Calculated properties

Compound; Symmetry; Case; Theory; Remark; Result
gaseous IrCl(OH)⁻; -; triplet, anion of: chloro(hydroxo)iridium; PBE0-D3(BJ)//ωB97X-D3(BJ); the singlet is spin-contaminated, so the true gap is probably about twice this; electronic energy of the singlet relative to the triplet 0.33 eV
gas-phase reaction MgCp(OMe) → MgCp + OMe; -; -; CCSD(T)//PBE0-D3(BJ); not checked against measurements; bond dissociation enthalpy at 298 K 400.7 kJ/mol
alpha-quartz silica; No. 154; Be_Si, charge -1, spin 1/2, about C1 symmetry, nucleus: Si with 4 O at 1.61 to 1.62 Å, 4.25 Å from the atom with the most spin; hybrid DFT (HSE06); -; "net spin on the atom (in its Voronoi cell) 0.001 electrons; net p spin on the atom (in its PAW sphere) 0.001 electrons"
polar orthorhombic (Pca21) HfO₂ with 12.5% Ce on the cation sites, the dopants filling adjacent cation planes in turn, normal to the a axis; -; zero stress, Hf₂₈Ce₄O₆₄ supercell, lowest-energy unconstrained polarization switching path found for 32 formula units; DFT (r2SCAN); not checked against measurements; switching barrier 59.7 meV per formula unit
dissociative attachment process e + ZrF(OH)₃ → F⁻ + Zr(OH)₃ in the gas phase; -; -; PBE0-D3(BJ)//ωB97X-D3(BJ); not checked against measurements; thermochemical threshold energy at 0 K 3.32 eV
reaction of HCl with GaCl₂(NH₂)(H₂O) in water to give NH₃ and GaCl₃(H₂O); -; un-ionized molecules at 1 M in pure water, without explicit solvation; LC-ωPBE-D3(BJ)/SMD//B3LYP-D4; checked against only a few measurements; Gibbs energy of reaction at 25 °C -1.8 kJ/mol
(111)-oriented CoSi₂ with a bare surface ending in the atomic planes Si, Co, Si; -; O atom (bonded to H and C, and to Si of the surface) of intact adsorbed CF3COOH, θ = 0.91 nm⁻²; r²SCAN ΔSCF on r²SCAN+rVV10 geometries; "its lab check passed, but had no case like this; at best metastable, as a reacted form is lower"; core-level O 1s binding energy (from the Fermi level, calibrated to one measured line) 533.66 eV
gas-phase reaction C6H5NH2 + SiH(OSiH3)3 → H2 + Si(OSiH3)3(NHC6H5); -; "second reactant: a molecular model of a hydride; surface modeled: silica"; ωB97M-V//ωB97X-D3(BJ); not checked against measurements; "reaction enthalpy at 298 K -72.7 kJ/mol; Gibbs energy of reaction at 100 °C and 1 bar -49.5 kJ/mol; Gibbs energy of reaction at 200 °C and 1 bar -42.9 kJ/mol; Gibbs energy of reaction at 300 °C and 1 bar -36.6 kJ/mol; Gibbs energy of reaction at 400 °C and 1 bar -30.4 kJ/mol"
CH₂N(ads) → HCN(ads) + H(ads) on HfSi(210) (Si termination, b < c < a setting); -; -; harmonic transition-state theory on rev-vdW-DF2; this method missed its lab check on barriers; "log10 of the forward rate constant in s⁻¹ (200 °C) 2.4; log10 of the forward rate constant in s⁻¹ (300 °C) 4.4; log10 of the forward rate constant in s⁻¹ (400 °C) 5.7; log10 of the backward rate constant in s⁻¹ (300 °C, per site at unit coverages) 8.8"
[GaF(H₂O)₅]2+ cation in aqueous media; -; oct., spin mult. 1; B3LYP-D4/C-PCM with no outer waters; -; "bond length from Ga to F 1.827 Å; shortest bond length from Ga to water 2.013 Å; longest bond length from Ga to water 2.027 Å"
(1̄11) facet of monoclinic HfO₂ hydroxylated to 2.3 terminal and 2.3 bridging OH sites per nm²; -; band of the antisymmetric deformation of CH3 bonded to O (6 modes per cell) at the reacting site after the step O-H* + Hf(OMe)4 → O-Hf(OMe)3* + MeOH, 1.3 nm² per periodic cell; DFT-PBEsol; "not checked against measurements; the product may have lower forms"; infrared intensity (per cell, field normal to the surface) 4.4 km/mol
gaseous BMe(OH)2; -; name: dihydroxy(methyl)borane; ωB97M-V without VV10//ωB97X-D3(BJ); not checked against measurements; mean static electronic polarizability 5.44 Å³
monoclinic Hf₀.₅Zr₀.₅O₂ of space group P21/c doped with Gd (3.12% of cation sites) and Ga (3.12% of cation sites), compensated by vacancies on 1.56% of O sites; -; unstressed, disorder represented by a single Hf₁₅Zr₁₅GdGaO₆₃ quasirandom cell; r²SCAN+rVV10; not checked against measurements; "shortest edge of the pseudocubic cell 5.121 Å; middle edge of the pseudocubic cell 5.203 Å; longest edge of the pseudocubic cell 5.285 Å"
gaseous Rh(C5Me5)(C2H4); -; name: (ethylene)(pentamethylcyclopentadienyl)rhodium; binary-encounter-Bethe (BEB) theory on Hartree-Fock orbitals with an ωB97M-V threshold; "not checked against measurements; Hartree-Fock's electronic state may differ from DFT's"; "total electron-impact ionization cross section at 50 eV 33.0 Å²; total electron-impact ionization cross section at 70 eV 35.0 Å²; total electron-impact ionization cross section at 100 eV 34.1 Å²; total electron-impact ionization cross section at 200 eV 27.2 Å²; total electron-impact ionization cross section at 500 eV 16.0 Å²; total electron-impact ionization cross section at 1000 eV 9.74 Å²"
dissociative attachment process e + CHClBr₂ → Br⁻ + CHClBr in the gas phase; -; -; B2GP-PLYP-D3(BJ)//ωB97X-D3(BJ); not checked against measurements; thermochemical threshold energy at 0 K -0.76 eV
low-density a-InGaZnO₄ (ρ = 5.53 g/cm³); -; "Ga atom (bonded to 4 O; 3.88 Å from the defect) at an O vacancy holding two H (charge +2; as one H on metal and a hydroxyl; the missing O was bonded to 1 In and 2 Ga; nearest metals Ga at 1.7 Å, In at 2.2 Å, Ga at 2.5 Å, Zn at 3.0 Å and Ga at 3.5 Å)"; HSE06 on r²SCAN geometries; "such values missed their lab check; a learned potential made the glass"; quadrupole coupling C_Q of ⁷¹Ga -10.7 MHz